Relaxed structures from a DFT study of these cases:
- an N vacancy with added 2 H near the interface of Si3N4 on the polar faces of GaN
- an N vacancy near the interface of Si3N4 on the polar faces of GaN

They can include metastable forms and reference structures, such as a clean host or a free molecule. Learned potentials proposed many of the starting structures, and made any amorphous part.

A periodic cell (Ga75H23N145Si50, charge +1), relaxed in r2SCAN:
293
Lattice="11.4786 0 0 -0.4415 11.4701 0 -0.2932 -0.2245 23.9293" pbc="T T T"
H 7.181 10.328 0.025
N 10.156 1.231 0.437
N 0.029 6.626 0.547
N 9.181 4.403 0.687
N 1.678 0.437 0.839
N 6.982 1.973 0.792
N 3.832 2.718 0.842
N 0.756 3.564 0.837
N 6.121 4.985 0.759
N 2.158 8.864 0.827
N 10.529 9.637 0.774
N 4.301 11.1 0.795
N 3.049 5.784 0.856
N 8.292 7.359 0.92
N 5.252 8.084 0.887
N 7.401 10.412 1.007
Ga 8.728 2.503 1.243
Ga 10.123 7.843 1.338
Ga 9.218 10.975 1.3
Ga 0.392 1.68 1.357
Ga 5.684 3.18 1.409
Ga 10.945 4.876 1.417
Ga 4.742 6.269 1.408
Ga 1.778 7.037 1.363
Ga 0.829 10.187 1.376
Ga 6.522 0.288 1.458
Ga 3.362 0.908 1.456
Ga 2.575 4.095 1.459
Ga 7.837 5.564 1.451
Ga 6.986 8.621 1.549
Ga 3.906 9.344 1.49
N 0.336 1.76 3.331
N 8.775 2.525 3.261
N 10.949 4.849 3.335
N 1.677 7.105 3.346
N 10.085 7.86 3.301
N 9.198 10.952 3.282
N 6.515 0.218 3.404
N 3.456 0.967 3.404
N 5.637 3.28 3.367
N 2.553 4.023 3.402
N 7.854 5.565 3.373
N 4.796 6.334 3.381
N 3.892 9.379 3.408
N 0.795 10.137 3.352
N 6.98 8.627 3.454
Ga 1.66 0.467 3.97
Ga 10.066 1.254 3.968
Ga 6.994 2.018 3.955
Ga 3.882 2.757 4.018
Ga 0.785 3.531 3.984
Ga 9.191 4.287 3.972
Ga 6.082 5.05 4.016
Ga 3.007 5.826 3.979
Ga -0.069 6.621 4.004
Ga 8.329 7.351 4.004
Ga 2.103 8.878 4.009
Ga 10.507 9.662 3.955
Ga 7.434 10.442 3.992
Ga 4.325 11.173 4.045
Ga 5.209 8.1 4.053
N 1.658 0.488 5.942
N 10.056 1.255 5.929
N 6.977 2.018 5.928
N 0.784 3.55 5.942
N 9.187 4.306 5.928
N 8.309 7.368 5.948
N 10.492 9.672 5.917
N 7.417 10.436 5.945
N 3.876 2.779 5.972
N 6.085 5.064 5.964
N 2.996 5.838 5.951
N -0.09 6.613 5.953
N 5.197 8.121 5.991
N 2.105 8.901 5.96
N 4.316 11.184 5.988
Ga 6.53 0.238 6.582
Ga 3.423 0.996 6.585
Ga 0.341 1.768 6.575
Ga 8.733 2.525 6.57
Ga 5.647 3.276 6.585
Ga 2.55 4.058 6.589
Ga 10.95 4.824 6.576
Ga 7.854 5.581 6.558
Ga 4.756 6.331 6.604
Ga 1.684 7.117 6.587
Ga 10.068 7.899 6.576
Ga 6.973 8.65 6.569
Ga 3.866 9.399 6.601
Ga 0.775 10.177 6.582
Ga 9.177 10.944 6.572
N 6.509 0.235 8.548
N 3.422 1.01 8.538
N 0.335 1.787 8.539
N 8.723 2.542 8.528
N 5.636 3.28 8.546
N 10.956 4.842 8.535
N 7.841 5.599 8.503
N 1.684 7.136 8.541
N 10.062 7.922 8.526
N 6.954 8.657 8.522
N 3.856 9.397 8.548
N 9.157 10.956 8.527
N 2.546 4.067 8.564
N 4.752 6.331 8.566
N 0.767 10.187 8.551
Ga 9.172 4.342 9.12
Ga -0.088 6.648 9.134
Ga 8.292 7.385 9.119
Ga 1.66 0.507 9.172
Ga 10.048 1.265 9.155
Ga 6.963 2.015 9.171
Ga 3.867 2.784 9.183
Ga 0.787 3.558 9.197
Ga 6.095 5.059 9.161
Ga 2.976 5.854 9.203
Ga 5.192 8.13 9.152
Ga 2.092 8.919 9.2
Ga 10.475 9.708 9.196
Ga 7.398 10.434 9.165
Ga 4.283 11.184 9.157
N 8.294 7.402 11.044
N 1.655 0.534 11.104
N 10.028 1.28 11.1
N 9.178 4.385 11.053
N 6.104 5.031 11.13
N -0.083 6.695 11.069
N 5.184 8.106 11.11
N 7.368 10.43 11.138
N 4.239 11.147 11.1
N 6.965 2.003 11.151
N 3.868 2.79 11.165
N 0.79 3.583 11.21
N 2.959 5.871 11.187
N 2.077 8.944 11.181
N 10.433 9.763 11.184
Ga 10.938 4.925 11.649
Ga 6.434 0.2 11.706
Ga 8.753 2.601 11.677
Ga 5.642 3.251 11.749
Ga 7.85 5.649 11.733
Ga 4.772 6.307 11.72
Ga 10.043 7.942 11.714
Ga 6.96 8.627 11.708
Ga 3.403 0.98 11.816
Ga 0.314 1.76 11.797
Ga 2.574 4.071 11.794
Ga 1.632 7.18 11.827
Ga 3.868 9.356 11.766
Ga 0.743 10.255 11.79
Ga 9.073 11.033 11.803
H 0.257 1.564 13.338
H 3.515 1.04 13.386
H 0.735 10.38 13.392
N 8.983 2.946 13.531
N 6.12 0.035 13.556
N 10.832 5.228 13.605
N 4.976 6.17 13.637
N 9.982 7.836 13.62
N 6.971 8.302 13.606
N 8.092 5.766 13.662
H 2.594 5.436 13.79
N 1.404 7.287 13.793
N 3.995 8.784 13.838
N 9.056 -0.043 13.894
N 5.58 3.162 13.884
N 2.928 4.46 13.858
H 6.569 3.416 14.036
H 0.018 4.554 14.011
Si 9.18 4.561 14.095
Si 8.393 7.423 14.163
Si 5.473 7.682 14.235
H 4.26 9.717 14.193
Si -0.23 6.885 14.29
H 0.52 2.628 14.425
Si 4.663 4.701 14.42
H 9.361 10.9 14.395
Si 5.708 1.344 14.637
Si 6.997 11.149 14.606
Si 8.917 1.68 14.673
Si 2.391 8.385 14.741
N 0.608 3.344 15.154
N 7.345 1.363 15.283
Si 1.095 10.333 15.277
N 1.669 0.609 15.415
Si 2.19 3.87 15.373
N 10.827 10.46 15.654
N 10.214 1.735 15.825
N 3.415 2.715 15.786
N 9.257 4.247 15.752
N 4.73 0.454 15.914
N 5.72 7.648 15.934
N 8.49 7.845 15.87
N 6.628 10.165 15.932
N -0.368 6.785 16.033
N 4.75 4.829 16.128
Si 0.01 0.658 16.167
Si 3.081 1.129 16.24
Si 10.667 3.369 16.181
N 2.86 7.913 16.347
H 9.101 5.016 16.394
N 1.982 5.237 16.43
Si 7.074 8.581 16.465
Si 9.821 7.57 16.924
Si 5.326 10.849 16.949
Si 4.565 3.319 16.991
Si 4.454 7.894 17.004
H 6.485 2.076 17.11
N 1.383 10.01 17.068
Si 0.51 5.732 17.178
Si 3.484 5.396 17.255
Si -0.282 10.135 17.331
N -0.368 4.169 17.607
N 4.306 9.557 17.57
N 5.722 2.349 17.732
Si 2.581 9.117 17.74
H 6.848 6.013 17.84
N -0.127 0.274 17.935
N 2.594 1.355 17.869
N 10.332 8.881 17.967
N 9.429 6.398 18.099
N 6.882 0.109 18.196
N 3.507 3.964 18.185
N 4.169 6.645 18.18
N 7.11 8.751 18.173
H 2.096 0.578 18.281
N 0.64 6.719 18.615
H 8.727 2.113 18.72
Si 7.954 5.957 18.807
Si 2.695 2.691 18.932
Si 7.401 10.346 18.907
Si 10.085 3.855 19.047
N 9.677 2.176 19.073
Si 5.915 1.249 19.18
N 8.38 4.391 19.349
Si 10.401 0.657 19.369
Si 10.594 6.483 19.393
N 2.179 8.785 19.436
N 9.014 10.651 19.5
Si 6.534 8.105 19.75
Si 10.135 9.268 19.665
Si 4.326 6.241 19.897
N 4.997 -0.113 19.97
N 1.341 2.992 19.972
Si 1.636 7.218 19.996
N 3.878 2.242 20.072
N 10.959 4.938 20.074
N 5.46 4.858 20.189
N 2.601 5.812 20.301
N 7.525 6.83 20.255
N 9.924 7.741 20.336
N 4.934 7.898 20.332
N 6.671 9.734 20.339
N 6.435 2.437 20.389
N 2.166 0.289 20.503
Si 7.139 4.007 20.454
Si 1.151 4.613 20.628
N -0.003 9.862 20.617
Si 1.744 10.031 20.633
Si 3.796 0.702 20.806
Si 4.923 3.322 20.767
Si 4.807 9.707 20.844
N 11.007 0.917 21.113
Si 1.147 1.564 21.057
H -0.364 10.694 21.105
Si 8.717 7.343 21.486
H 0.191 8.203 21.54
N 0.725 7.334 21.587
N 3.16 9.864 21.724
Si 7.287 10.074 21.939
N 8.383 0.265 22.142
N 7.369 4.285 22.186
N 0.786 4.802 22.33
N 8.226 8.719 22.331
N 4.512 3.618 22.409
N 9.562 5.996 22.365
N 5.555 10.14 22.431
H 7.582 0.804 22.493
N 4.092 0.933 22.477
Si 9.816 1.242 22.489
N 1.679 2.275 22.541
N 10.124 3.014 22.514
H 5.491 6.107 22.553
Si -0.152 6.21 22.665
Si 8.975 4.376 22.844
Si 5.784 4.712 22.94
Si 0.382 3.328 23.046
Si 4.071 10.826 22.982
Si 3.428 2.392 23.055
H 1.928 8.636 23.735
H 10.163 9.394 23.682
H 7.943 7.297 23.839
H 4.994 7.915 23.796

A periodic cell (Ga75H23N145Si50, net moment 1 μB), relaxed in r2SCAN:
293
Lattice="11.4786 0 0 -0.4415 11.4701 0 -0.2932 -0.2245 23.9293" pbc="T T T"
H 7.191 10.339 0.028
N 10.153 1.229 0.464
N 0.032 6.62 0.538
N 9.179 4.401 0.688
N 6.121 4.981 0.749
N 1.678 0.436 0.84
N 6.985 1.971 0.795
N 3.834 2.714 0.838
N 0.759 3.56 0.836
N 2.16 8.862 0.825
N 10.53 9.637 0.775
N 4.301 11.098 0.795
N 3.051 5.782 0.851
N 8.295 7.358 0.915
N 5.255 8.083 0.882
N 7.405 10.412 1.012
Ga 8.727 2.505 1.255
Ga 10.126 7.838 1.333
Ga 9.22 10.971 1.314
Ga 0.397 1.681 1.366
Ga 5.685 3.179 1.404
Ga 10.947 4.874 1.413
Ga 7.836 5.564 1.445
Ga 4.745 6.266 1.399
Ga 1.779 7.034 1.357
Ga 0.831 10.186 1.377
Ga 6.522 0.286 1.459
Ga 3.364 0.906 1.455
Ga 2.578 4.092 1.454
Ga 6.989 8.619 1.546
Ga 3.909 9.341 1.489
N 0.342 1.759 3.335
N 8.78 2.525 3.266
N 10.954 4.848 3.331
N 1.681 7.105 3.34
N 10.091 7.859 3.298
N 9.203 10.952 3.29
N 6.519 0.217 3.404
N 3.46 0.966 3.402
N 5.641 3.28 3.363
N 2.558 4.022 3.397
N 7.859 5.565 3.368
N 4.801 6.334 3.372
N 3.896 9.379 3.406
N 0.8 10.138 3.352
N 6.985 8.627 3.451
Ga 1.666 0.467 3.976
Ga 10.072 1.255 3.976
Ga 6.997 2.018 3.957
Ga 3.887 2.757 4.018
Ga 0.79 3.532 3.986
Ga 9.196 4.289 3.975
Ga 6.087 5.052 4.013
Ga 3.012 5.827 3.975
Ga -0.064 6.619 4.003
Ga 8.334 7.351 4.003
Ga 2.107 8.877 4.01
Ga 10.514 9.66 3.961
Ga 7.438 10.441 3.996
Ga 4.329 11.173 4.047
Ga 5.215 8.098 4.051
N 1.666 0.489 5.945
N 10.066 1.257 5.934
N 6.987 2.019 5.924
N 0.79 3.55 5.938
N 9.195 4.309 5.927
N 3.004 5.841 5.941
N -0.083 6.613 5.949
N 8.316 7.371 5.944
N 10.502 9.673 5.919
N 7.426 10.437 5.945
N 3.884 2.781 5.966
N 6.093 5.067 5.956
N 5.205 8.122 5.985
N 2.111 8.903 5.956
N 4.324 11.185 5.987
Ga 6.54 0.24 6.585
Ga 3.432 1 6.592
Ga 0.352 1.772 6.588
Ga 8.742 2.527 6.576
Ga 5.656 3.279 6.583
Ga 2.556 4.062 6.588
Ga 10.959 4.824 6.583
Ga 7.861 5.584 6.561
Ga 4.762 6.332 6.606
Ga 1.691 7.118 6.589
Ga 10.077 7.899 6.579
Ga 6.979 8.651 6.574
Ga 3.873 9.398 6.602
Ga 0.785 10.178 6.591
Ga 9.186 10.945 6.578
N 6.524 0.238 8.545
N 3.437 1.017 8.54
N 0.35 1.79 8.549
N 8.735 2.543 8.529
N 5.652 3.285 8.533
N 2.552 4.074 8.546
N 10.969 4.841 8.537
N 7.851 5.603 8.499
N 1.692 7.138 8.534
N 10.071 7.926 8.523
N 6.961 8.662 8.521
N 3.864 9.396 8.542
N 9.169 10.961 8.528
N 4.76 6.334 8.559
N 0.78 10.189 8.556
Ga 9.184 4.345 9.123
Ga -0.077 6.651 9.14
Ga 8.301 7.39 9.122
Ga 1.677 0.509 9.183
Ga 10.061 1.269 9.167
Ga 6.972 2.02 9.179
Ga 3.879 2.808 9.183
Ga 0.809 3.564 9.223
Ga 6.103 5.062 9.165
Ga 2.982 5.852 9.213
Ga 5.198 8.129 9.162
Ga 2.103 8.914 9.211
Ga 10.485 9.711 9.203
Ga 7.411 10.436 9.174
Ga 4.298 11.181 9.151
N 9.185 4.39 11.049
N 8.302 7.413 11.04
N 1.687 0.532 11.124
N 10.046 1.286 11.111
N 3.882 2.834 11.129
N 6.112 5.036 11.121
N -0.074 6.7 11.066
N 5.189 8.109 11.113
N 7.389 10.431 11.141
N 4.262 11.139 11.086
N 6.978 2.004 11.151
N 0.808 3.587 11.223
N 2.966 5.875 11.167
N 2.087 8.935 11.183
N 10.444 9.77 11.18
Ga 6.452 0.196 11.712
Ga 3.462 1.027 11.739
Ga 8.764 2.61 11.685
Ga 10.951 4.927 11.65
Ga 7.85 5.657 11.724
Ga 4.764 6.302 11.728
Ga 10.054 7.946 11.719
Ga 6.961 8.628 11.717
Ga 0.336 1.77 11.804
Ga 5.65 3.256 11.77
Ga 1.652 7.155 11.85
Ga 3.872 9.353 11.788
Ga 0.759 10.241 11.794
Ga 9.09 11.039 11.823
Ga 2.584 4.106 11.92
H 3.771 1.171 13.287
H 0.293 1.503 13.345
H 0.677 10.3 13.391
N 9 2.967 13.537
N 6.136 0 13.553
N 10.822 5.243 13.59
N 8.088 5.784 13.639
N 4.967 6.146 13.629
N 9.973 7.859 13.625
N 6.952 8.3 13.612
N 2.956 4.255 13.804
N 1.371 7.286 13.773
N 9.076 -0.017 13.902
N 5.61 3.151 13.866
N 3.96 8.768 13.851
H 0.013 4.57 14.007
H 2.462 0.705 14.132
H 6.579 3.432 14.065
Si 9.181 4.593 14.085
Si 8.384 7.431 14.158
Si 5.452 7.652 14.234
H 4.223 9.692 14.23
Si -0.235 6.885 14.277
H 0.439 2.606 14.406
Si 4.555 4.658 14.362
H 9.4 10.978 14.423
Si 5.716 1.342 14.613
Si 7.013 11.147 14.612
Si 8.874 1.715 14.681
Si 2.329 8.346 14.749
N 2.268 0.336 15.05
N 0.56 3.343 15.107
N 7.327 1.365 15.265
Si 2.19 3.828 15.27
Si 1.104 10.304 15.282
N 9.262 4.336 15.741
N -0.575 10.707 15.739
N 3.407 2.654 15.828
N 5.715 7.645 15.935
N 8.499 7.839 15.872
N 4.88 0.461 15.975
N 10.001 1.802 15.964
N -0.359 6.792 16.028
N 6.688 10.161 15.951
N 4.707 4.801 16.09
Si 10.638 3.395 16.17
Si 3.234 1.041 16.251
H 9.124 5.116 16.369
N 1.959 5.191 16.396
N 2.836 7.929 16.367
Si -0.155 0.867 16.471
Si 7.08 8.565 16.468
Si 9.841 7.583 16.92
Si 4.554 3.302 16.979
Si 4.443 7.875 17.002
Si 5.395 10.838 16.966
H 6.477 2.077 17.111
N 1.43 10.118 17.081
Si 3.454 5.358 17.216
Si 0.514 5.711 17.157
Si -0.242 10.21 17.375
N 11.085 4.162 17.613
N 4.335 9.547 17.571
Si 2.6 9.146 17.729
N 2.618 1.262 17.846
N 5.736 2.365 17.754
H 6.845 6.013 17.837
N 10.371 8.91 17.949
N -0.179 0.244 18.136
N 9.428 6.414 18.095
N 6.921 0.101 18.23
N 3.487 3.941 18.182
N 4.15 6.607 18.157
N 7.116 8.733 18.183
H 2.196 0.475 18.312
N 0.641 6.699 18.605
H 8.763 2.08 18.677
Si 7.958 5.954 18.796
Si 2.68 2.645 18.892
Si 7.403 10.315 18.939
Si 10.077 3.831 19.06
Si 5.931 1.244 19.179
N 9.644 2.154 19.183
N 8.374 4.386 19.338
Si 10.598 6.463 19.382
N 2.17 8.783 19.422
Si 10.343 0.629 19.52
N 8.987 10.6 19.597
Si 6.52 8.076 19.749
Si 10.149 9.253 19.664
Si 4.311 6.211 19.867
N 4.999 -0.125 19.972
N 1.328 2.954 19.958
Si 1.637 7.202 19.976
N 3.857 2.228 20.064
N 10.955 4.921 20.076
N 5.455 4.843 20.181
N 2.593 5.79 20.293
N 7.525 6.813 20.256
N 9.929 7.724 20.325
N 4.918 7.868 20.319
N 6.426 2.425 20.401
Si 7.132 3.998 20.444
N 6.645 9.7 20.355
N 2.164 0.268 20.515
Si 1.152 4.588 20.611
N 0.003 9.83 20.65
Si 1.745 10.011 20.639
Si 3.797 0.693 20.799
Si 4.91 3.308 20.75
Si 4.804 9.688 20.844
Si 1.147 1.544 21.065
N 11.005 0.885 21.196
H -0.361 10.642 21.164
Si 8.721 7.33 21.476
H 0.2 8.188 21.534
N 0.731 7.317 21.578
N 3.161 9.842 21.73
Si 7.286 10.051 21.944
N 8.378 0.247 22.172
N 7.369 4.278 22.18
N 0.788 4.785 22.32
N 8.227 8.697 22.337
N 4.509 3.607 22.399
N 9.565 5.985 22.361
N 5.553 10.12 22.441
H 7.571 0.785 22.509
N 4.092 0.921 22.474
Si 9.808 1.233 22.536
N 1.683 2.266 22.542
N 10.12 3.005 22.53
H 5.485 6.098 22.543
Si -0.147 6.196 22.65
Si 8.972 4.37 22.841
Si 5.782 4.703 22.925
Si 3.429 2.384 23.048
Si 0.383 3.318 23.044
Si 4.071 10.815 22.98
H 1.931 8.637 23.732
H 10.162 9.395 23.683
H 7.948 7.304 23.834
H 4.997 7.919 23.792

A periodic cell (Ga75H23N145Si50, charge -1), relaxed in r2SCAN:
293
Lattice="11.4786 0 0 -0.4415 11.4701 0 -0.2932 -0.2245 23.9293" pbc="T T T"
H 7.168 10.33 0.031
N 10.151 1.209 0.444
N 0.026 6.603 0.547
N 9.179 4.382 0.696
N 1.672 0.418 0.847
N 6.977 1.957 0.801
N 3.822 2.697 0.849
N 0.751 3.543 0.835
N 6.118 4.97 0.766
N 2.153 8.847 0.831
N 10.523 9.619 0.777
N 4.299 11.076 0.807
N 3.044 5.768 0.86
N 8.288 7.342 0.921
N 5.247 8.067 0.89
N 7.397 10.398 1.013
Ga 8.725 2.484 1.246
Ga 10.119 7.823 1.337
Ga 9.213 10.959 1.305
Ga 0.385 1.663 1.36
Ga 5.676 3.165 1.408
Ga 10.943 4.857 1.417
Ga 4.739 6.252 1.409
Ga 1.771 7.02 1.363
Ga 0.823 10.169 1.381
Ga 6.514 0.272 1.465
Ga 3.358 0.887 1.459
Ga 2.568 4.077 1.456
Ga 7.833 5.547 1.452
Ga 6.981 8.606 1.549
Ga 3.901 9.324 1.498
N 0.329 1.748 3.333
N 8.769 2.513 3.264
N 10.944 4.838 3.334
N 1.668 7.095 3.345
N 10.079 7.849 3.301
N 9.191 10.941 3.285
N 6.507 0.207 3.409
N 3.448 0.955 3.406
N 5.629 3.27 3.366
N 2.545 4.012 3.399
N 7.849 5.556 3.374
N 4.789 6.326 3.381
N 3.884 9.367 3.413
N 0.787 10.125 3.355
N 6.973 8.618 3.453
Ga 1.653 0.457 3.978
Ga 10.059 1.244 3.976
Ga 6.986 2.009 3.961
Ga 3.874 2.746 4.021
Ga 0.778 3.521 3.989
Ga 9.186 4.277 3.977
Ga 6.075 5.041 4.019
Ga 2.999 5.816 3.981
Ga -0.077 6.61 4.009
Ga 8.322 7.342 4.009
Ga 2.095 8.867 4.017
Ga 10.499 9.651 3.964
Ga 7.426 10.432 4
Ga 5.203 8.091 4.06
Ga 4.317 11.163 4.052
N 1.649 0.483 5.944
N 10.046 1.249 5.932
N 6.969 2.015 5.927
N 0.774 3.546 5.938
N 9.18 4.303 5.926
N 2.986 5.835 5.944
N 8.3 7.368 5.948
N 10.482 9.668 5.92
N 7.408 10.434 5.947
N 3.866 2.775 5.966
N 6.076 5.062 5.96
N -0.1 6.609 5.952
N 5.189 8.122 5.992
N 2.096 8.898 5.96
N 4.308 11.181 5.987
Ga 6.52 0.235 6.595
Ga 3.416 0.994 6.598
Ga 0.332 1.767 6.587
Ga 8.724 2.523 6.579
Ga 5.635 3.274 6.592
Ga 2.54 4.055 6.596
Ga 10.943 4.82 6.589
Ga 7.847 5.579 6.563
Ga 4.745 6.331 6.608
Ga 1.675 7.114 6.596
Ga 10.06 7.895 6.588
Ga 6.964 8.65 6.585
Ga 3.857 9.4 6.615
Ga 0.765 10.172 6.594
Ga 9.166 10.94 6.588
N 6.496 0.24 8.549
N 3.413 1.012 8.537
N 0.324 1.793 8.538
N 8.714 2.545 8.524
N 5.622 3.286 8.536
N 10.949 4.843 8.539
N 7.836 5.604 8.496
N 1.672 7.14 8.536
N 10.051 7.924 8.53
N 6.945 8.667 8.53
N 0.753 10.184 8.55
N 9.141 10.957 8.536
N 2.534 4.071 8.55
N 4.738 6.342 8.554
N 3.844 9.409 8.552
Ga 9.164 4.345 9.131
Ga 8.28 7.389 9.133
Ga 1.649 0.509 9.176
Ga 10.038 1.268 9.169
Ga 6.949 2.023 9.183
Ga 3.85 2.792 9.208
Ga 0.789 3.562 9.229
Ga 6.082 5.069 9.158
Ga 2.962 5.852 9.216
Ga -0.095 6.65 9.151
Ga 5.178 8.137 9.165
Ga 2.082 8.919 9.218
Ga 10.462 9.712 9.217
Ga 7.378 10.447 9.202
Ga 4.274 11.194 9.19
N 1.633 0.532 11.087
N 10.015 1.281 11.102
N 6.956 2.024 11.133
N 3.842 2.805 11.148
N 9.167 4.392 11.056
N 6.091 5.062 11.095
N -0.09 6.702 11.075
N 8.282 7.413 11.05
N 5.171 8.131 11.107
N 4.231 11.167 11.125
N 0.788 3.59 11.219
N 2.944 5.883 11.164
N 2.067 8.946 11.184
N 10.417 9.768 11.193
N 7.338 10.456 11.169
Ga 8.738 2.604 11.684
Ga 5.617 3.278 11.747
Ga 10.936 4.926 11.66
Ga 7.826 5.653 11.737
Ga 4.746 6.324 11.713
Ga 10.035 7.944 11.73
Ga 6.944 8.64 11.724
Ga 6.407 0.252 11.785
Ga 3.375 1.011 11.836
Ga 0.308 1.767 11.799
Ga 3.854 9.376 11.786
Ga 0.736 10.26 11.802
Ga 9.055 11.041 11.838
Ga 2.569 4.104 11.926
Ga 1.637 7.169 11.857
H 0.255 1.521 13.333
H 3.362 0.997 13.387
H 0.736 10.375 13.395
N 9.026 2.927 13.531
N 6.11 0.203 13.636
N 10.832 5.238 13.605
N 4.948 6.205 13.601
N 9.959 7.834 13.631
N 6.961 8.291 13.61
N 5.613 3.283 13.724
N 8.091 5.746 13.661
N 2.948 4.323 13.791
N 1.359 7.356 13.787
N 3.986 8.817 13.847
N 9.059 -0.063 13.886
H 6.576 3.583 13.929
H 0.033 4.571 14.012
Si 9.193 4.549 14.094
Si 8.375 7.406 14.167
Si 5.453 7.68 14.231
H 4.237 9.746 14.225
Si 4.564 4.707 14.32
Si -0.237 6.892 14.293
H 0.514 2.626 14.403
H 9.346 10.863 14.393
Si 6.976 11.203 14.645
Si 8.969 1.664 14.684
Si 2.384 8.381 14.745
Si 5.776 1.55 14.825
N 0.615 3.355 15.114
Si 2.229 3.862 15.268
Si 1.102 10.308 15.311
N 7.459 1.346 15.376
N 1.675 0.57 15.458
N 9.281 4.224 15.747
N 10.827 10.429 15.671
N 10.266 1.716 15.831
N 3.374 2.665 15.809
H 5.747 2.753 15.796
N 5.71 7.634 15.931
N 8.476 7.818 15.878
N 6.615 10.155 15.941
N 4.738 0.413 15.995
N 4.707 4.818 16.048
N -0.375 6.763 16.04
Si 0.034 0.627 16.184
Si 10.708 3.355 16.158
Si 3.095 1.097 16.278
N 2.853 7.905 16.347
H 9.115 4.979 16.4
N 1.983 5.194 16.425
Si 7.059 8.57 16.461
Si 4.675 3.229 16.875
Si 9.807 7.532 16.927
Si 4.443 7.84 17.006
Si 5.305 10.815 16.978
N 1.369 9.966 17.103
Si 3.503 5.301 17.215
Si 0.533 5.698 17.164
H 6.475 1.972 17.285
Si -0.295 10.093 17.341
N -0.368 4.138 17.608
N 4.314 9.497 17.618
Si 2.587 9.083 17.749
N 2.596 1.292 17.913
N 5.713 2.282 17.886
H 6.831 5.964 17.858
N -0.14 0.227 17.955
N 10.317 8.84 17.98
N 9.414 6.357 18.105
N 6.889 0.048 18.248
N 3.582 3.896 18.153
N 4.163 6.577 18.162
N 7.112 8.705 18.181
H 2.073 0.533 18.32
H 8.78 2.06 18.585
N 0.635 6.682 18.619
Si 7.945 5.909 18.817
Si 2.736 2.666 18.908
Si 7.405 10.289 18.927
Si 10.085 3.813 19.038
N 9.664 2.131 19.085
Si 5.945 1.19 19.248
Si 10.393 0.615 19.375
N 8.372 4.344 19.362
Si 10.59 6.439 19.385
N 2.179 8.743 19.456
N 9.014 10.602 19.533
Si 6.521 8.054 19.746
Si 10.137 9.225 19.676
Si 4.316 6.179 19.867
N 4.999 -0.157 20.023
N 1.349 2.958 19.955
Si 1.636 7.174 19.993
N 3.84 2.223 20.139
N 10.95 4.895 20.077
N 5.463 4.811 20.216
N 2.593 5.763 20.3
N 7.522 6.79 20.266
N 9.927 7.695 20.343
N 4.924 7.842 20.332
N 6.667 9.673 20.359
N 2.163 0.238 20.536
N 6.437 2.379 20.487
Si 7.135 3.954 20.472
Si 1.152 4.569 20.612
N -0.006 9.818 20.642
Si 1.743 9.983 20.652
Si 3.788 0.675 20.824
Si 4.922 3.28 20.794
Si 4.801 9.655 20.859
Si 1.152 1.54 21.043
N 11.005 0.893 21.117
H -0.363 10.66 21.114
Si 8.716 7.302 21.485
H 0.197 8.167 21.546
N 0.729 7.297 21.595
N 3.156 9.806 21.756
Si 7.287 10.021 21.949
N 8.385 0.217 22.152
N 7.368 4.269 22.205
N 0.783 4.767 22.325
N 8.233 8.673 22.349
N 4.51 3.592 22.438
N 9.563 5.962 22.373
H 7.575 0.77 22.459
N 4.083 0.894 22.501
Si 9.815 1.21 22.482
N 1.673 2.244 22.542
N 10.115 2.984 22.523
N 5.556 10.089 22.454
H 5.483 6.089 22.563
Si -0.15 6.176 22.657
Si 8.971 4.35 22.85
Si 5.78 4.693 22.941
Si 0.378 3.297 23.041
Si 4.068 10.787 22.99
Si 3.421 2.363 23.057
H 1.927 8.623 23.738
H 10.156 9.374 23.685
H 7.942 7.29 23.84
H 4.987 7.904 23.799
